Formula  Space group  Functional  Enthalpy of formation [eV/atom]
Al2Te2Se  Cc  r2SCAN+rVV10  -0.67
Li4Bi2O5  P-1  r²SCAN  -1.69
V4BC2  Cmcm  r²SCAN  -0.65
CsAgCl4  C2/c  rev-vdW-DF2  -1.06
Th2Hg3Sn3  Pmmm  r²SCAN  -0.40
Sr2FeAl3O8  P2_1  r2SCAN+U  -3.07
MnCoGe  Pnma  r²SCAN  -0.22
NbVGeC  P6_3mc  r²SCAN  -0.54
Bi2TiO5  Cmc2_1  HSEsol  -1.98
BaSrMgWO6  F-43m  r2SCAN+rVV10  -3.07
KC2O2N5  P-1  r²SCAN  -0.02
SrZrF6 (strontium hexafluorozirconate)  Cmme  r²SCAN  -4.16
CuHgInTe3  Cm  r²SCAN  -0.31
CrMnB3  Cmcm  r²SCAN  -0.32
Sc3TaN4  Cmmm  GGA-PBEsol  -1.95
TaNb2Au  Cmmm  r²SCAN  -0.12
orthorhombic Ru2Ge3  -  HSE  -0.50
ErO(NO3)  Aem2  r²SCAN  -1.83
PdPtTe3  R-3m  r²SCAN  -0.40
Ag2SnCl6  Pnnm  HSE  -0.85
Bi2SiO5  C2/c  HSE  -1.82
Ag2MgGeS4  Pc  r²SCAN  -0.66
AgCd2InS4  Cm  r2SCAN+rVV10  -0.65
β-CuSCN  R3m  HSE  0.13